First-principles data

We ran LAK on r²SCAN geometries on an O atom (neighbours Ga at 1.81 Å (which has 4 O), In at 2.17 Å (5 O), In at 2.21 Å (6 O); 3.6 Å from the defect) at an O vacancy with one H 4.1 Å away (charge 0; as H on metal; the missing O was bonded to 2 In, 1 Ga and 1 Zn; the metals nearest to the vacant site are In at 1.9 Å, In at 2.1 Å, Zn at 2.2 Å, Ga at 3.3 Å and Ga at 3.4 Å) in amorphous InGaZnO4 (remark: not checked against measurements; a learned potential made the glass; it may ionize in a larger cell; this form is never the stable one in HSE06) and found that its ¹⁷O isotropic hfcc is -63.1 MHz, its ¹⁷O hyperfine principal value (smallest in magnitude) is -52.4 MHz, its intermediate-magnitude principal value of the ¹⁷O hyperfine tensor is -52.8 MHz and its largest-magnitude principal value of the ¹⁷O hyperfine tensor is -83.9 MHz. We ran PBEsol on the band of the symmetric Al-C stretch of CH3 bonded to Al (3 modes per cell) at the reacting site after the step O-SiMe3* + Al2Me6 → O-Al2Me5* + SiMe4 (earlier: SiMe3(NMe2) binds at O-H and loses NMe2 as HNMe2) on OH-terminated α-Al2O3(0001) with 15.3 bridging OH nm⁻² (1.4 nm² supercell) (remark: the product may have lower forms) and found that its average length of the bonds undergoing the stretching vibration is 1.990 Å. When scandium diffusing by the vacancy mechanism in hafnium(IV) carbide (HfC) [Fm-3m] (substituting for Hf, as a complex with a vacant Hf site) is calculated with PBEsol on r²SCAN geometries (remark: not checked against measurements), the solute–vacancy binding enthalpy at 0 K (positive when the pair is bound) is 0.58 eV. We ran harmonic transition-state theory on optB88-vdW//rev-vdW-DF2 on the reaction SiH3Cl* → SiH2Cl* + H* on Ni-terminated δ-Ni2Si(100) (axes b < a < c) precovered with 5.7 CO per nm² (1.05 nm² surface supercell) (remark: the same calculation in rev-vdW-DF2 missed its lab check on clean surfaces' barriers; the layer rearranges into a higher form than its reference, and a lower one may exist; it may split as it lands) and found that its log10(k_f/s⁻¹) at 200 °C is 12.8, its log10(k_f/s⁻¹) at 300 °C is 12.9 and its log10(k_f/s⁻¹) at 400 °C is 12.9. When the reaction Al(CH3)2* → AlCH3* + CH3* (decomposition of an adsorbed fragment; the group's CH3 moves to a surface Ga atom that is bonded to its site, and its Al atom bonds to a surface P atom that is two bonds from its site) at two bonded surface atoms (Ga-CH3 and P-Al(CH3)2) on GaP(110), otherwise clean (1.25 nm² surface cell) is calculated with r²SCAN+rVV10 (remark: the initial surface has a lower form; the surface rearranged as it relaxed), the zero-point correction to the reaction energy is 0.02 eV. We ran ωB97M-V/SMD//B3LYP-D4 on the second transition state in the aqueous oxidation of the Ge-Si bond of GeH2(OH)-SiH3 (a cluster model of SiGe) by H2O2 with HF (3 further explicit waters, etchant at 1 mol/L, its parts already together, multistep oxidation; at this point: Ge-O forms, Si-O forms, Ge-Si breaks, O-O breaks and 2 H transfers) and found that its Ge-Si Wiberg bond order (bond to the leaving group) is 0.20, its q_IAO(central Ge) is 0.23 e, its IAO atomic charge on the departing Si atom is 1.02 e and its bond order (Wiberg) of the nascent Ge–O bond is 0.20. We ran HSE06 on the (V_O + N) complex near the interface of an amorphous Al2O3 layer on ZnO(11-20) (0.5 Å from interface 1 on the amorphous Al2O3 side) (remark: one site in one model; this method missed its lab check) and found that its A_iso(14N) of the atom with the highest spin population, q = 0 is 25.4 MHz. We ran r2SCAN on a Ga dangling bond (backed by three N) near the interface of SiO2 on the polar faces of Al0.25Ga0.75N (0.6 Å into the Al0.25Ga0.75N from interface 1, the metal face, (0001), of Al0.25Ga0.75N against SiO2, total charge 0, reaction: among the atoms of Ga• + HCl, a step that breaks Ga-Cl, Ga-H, Ga-O and Cl-H and forms Al-Cl and O-H) (remark: one path at one site in one model; may include a change elsewhere in the stack; not checked against measurements) and found that its reaction energy is -0.93 eV. We ran ωB97M-V/SMD//B3LYP-D4 on the aqueous cleavage of the Si-O bond of Si(OSiH3)3-OH (a cluster model of SiO2) by water (helped by H2PO4⁻) (3 further explicit waters, etchant at 1 mol/L, associative path) (remark: this method missed its lab check) and found that its reactant complex (RC) electronic energy relative to infinitely separated reactants is -43.0 kJ mol⁻¹, its E_el(TS1, Si-O formation) − E_el(separated reactants) is -17.7 kJ mol⁻¹, its ΔE_elec of the first intermediate (adduct) vs. separated reactants is -25.9 kJ mol⁻¹, its electronic energy of TS2 (H transfer) relative to the separated reactants is -12.1 kJ mol⁻¹, its electronic energy of the adduct intermediate IM2 with respect to the separated reactants is -14.0 kJ mol⁻¹ and its E_elec(TS3, H transfer) − ΣE_elec(isolated reactants) is -5.8 kJ mol⁻¹. We ran r²SCAN+rVV10 on GaN (wurtzite), Ca content 8.33% and Si content 8.33% of cation sites ((0001) thin film, in-plane biaxial strain +2%, one Ga40Ca4Si4N48 quasirandom supercell, homogeneous ferroelectric switching along the path through the planar h-BN-like configuration) (remark: not checked against measurements) and found that its ΔE_sw (switching barrier) is 447.2 meV per formula unit, its ΔE between final and initial polarization states, E_final − E_initial, with dopants kept on their original sites is 1.3 meV per formula unit and its P_s along c (ΔP/2) is 125.0 μC cm⁻². When the reaction of TaHCl4 with H2 to form TaH2Cl3 and HCl in the gas phase is calculated with ωB97M-V//ωB97X-D3(BJ), the quantum tunnelling correction factor at 100 °C from the Eckart model for the highest transition state is 1.1, the quantum tunnelling correction factor at 200 °C from the Eckart model for the highest transition state is 1, the quantum tunnelling correction factor at 300 °C from the Eckart model for the highest transition state is 1 and the quantum tunnelling correction factor at 400 °C from the Eckart model for the highest transition state is 1. We ran HSE06 on substitutional lutetium on the hafnium site next to substitutional tin on the hafnium site in baddeleyite-type hafnium(IV) oxide (charge +1, spin 1, about C1 symmetry, nucleus: Lu with 7 O at 2.19 to 2.38 Å, part of the defect, 2.23 Å from the atom with the most spin) and found that its Voronoi atomic spin population ρ is 0.008 electrons, its PAW-sphere p spin population of the atom is 0.003 electrons, its d contribution to the site's PAW-sphere spin magnetisation is -0.001 electrons and its f-electron spin density integrated over the atomic PAW sphere is 0.007 electrons. We ran r2SCAN on an O atom (bonded to 4 In; 3.26 Å from the defect) at interstitial H (charge -1; as a hydroxyl; nearest metals Ga at 2.6 Å, Ga at 2.6 Å, In at 2.6 Å, Ga at 2.6 Å and In at 2.7 Å) in amorphous In-Ga-Zn oxide (In:Ga:Zn = 3:2:1) (remark: not checked against measurements; a learned potential made the glass; it may ionize in a larger cell; metals trap two of the electrons, and in HSE06 such forms are almost never as stable as charge +1; without the cell's charged background, about 0.2 eV higher per unit of positive charge; with the core hole its sign may differ) and found that its initial-state ΔBE(O 1s) vs. the O mean in the defect-free film is 0.07 eV and its initial-state chemical shift of the O 1s XPS binding energy from the same atom's defect-free value is 0.06 eV. When an ordered monolayer of the carboxylic acid C11H5F17O2 (R-COOH → RCOO* + ½ H2, R = 1H,1H,2H,2H-perfluorodecyl) on bare Ti(0001) is calculated with rev-vdW-DF2 (remark: this kind of calculation missed its lab check; r2SCAN+rVV10's magnetism here may be an artefact; at one density or more, a carboxylate has bent over, and binds through its carbon too; at one density or more, without spin, though the layer may be magnetic), the packing density with the lowest energy per molecule among 2.25, 2.69 and 3.37 is 2.69 molecules/nm². We ran harmonic transition-state theory on r²SCAN+rVV10//rev-vdW-DF2 on the reaction Al(EtCp)(CH3)* → Al(EtCp)* + CH3* on Al/Ir-terminated IrAl(110) (remark: the same calculation in rev-vdW-DF2 missed its lab check on barriers; an adsorbate's ring lies on the surface, and has nearly left its metal; close to its periodic image, so may depend on the cell's size; a lower path, on which other bonds change too, may exist; a much lower path may exist) and found that its log10(k_f/s⁻¹) at 200 °C is -7.0, its log10(k_f/s⁻¹) at 300 °C is -3.8 and its log10(k_f/s⁻¹) at 400 °C is -1.5. We ran r2SCAN on substitutional vanadium on the silicon site next to hydrogen in an interstitial position in 4H-carborundum (Si(k) site, total magnetization 1 μ_B (q = +1) and 2 μ_B (q = 0)) (remark: this method missed its lab check) and found that its (0/+1) charge transition level above the VBM is 1.05 eV and its (0/+1) charge transition level below the CBM is 1.55 eV.